Computed values

When AlRh (space group I4_1/amd) is calculated with SG4, the calculated VBM–CBM gap is 0.0 eV.
We ran DFT (PBEsol) on ordered Ba0.5Ca0.5S (space group R-3m) (-0.8% biaxial strain in the (0001) plane) and found that its minimum optical phonon frequency ω_min at the Γ point (imaginary modes negative) is 107.7 1/cm.
We ran MACE-MPA-0 (machine-learned potential) on Sr2CdO2Br2 (space group C2/m) and found that its bulk modulus K is 39 GPa.
We ran r2SCAN meta-GGA on Bi4SeS3Te2 (space group Pm) (remark: doubtful: it includes the strain energy of another functional's geometry) and found that its alloy formation enthalpy from the R-3m parent compounds Bi2Se2Te and Bi2S2Te is 0.437 meV atom⁻¹.
When AuAl3P4 (space group P3m1) is calculated with WC, the calculated VBM–CBM gap is 0.0 eV.
When NaGaGeO4 (space group I-4) is calculated with MS0, the calculated VBM–CBM gap is 3.9 eV.
When Al4Pb (space group I4/m) is calculated with SOGGA, the average volume per atom is 19 Å3/atom.
When Sn2PbSiO8 (space group Cmmm) is calculated with DFT (PBEsol), the bulk modulus K is 193 GPa.